First-principles data

HSE06+D3(BJ) predicts that C4H6N4O3S2 (space group P-1) (-1.5% biaxial strain in the (100) plane, other dimensions held) has a calculated smallest direct gap of 4.474 eV.